Computed values

With LDA, we obtain for an 8-layer stack of BN in Ab Bc Ca Ab Bc Ca Ab Bc stacking (atomic planes listed from the bottom, A/B/C for anions and a/b/c for cations) (remark: not checked against measurements) a mean electrostatic potential at layer 8's atoms minus layer 7's (from the bottom) of 131.2 mV.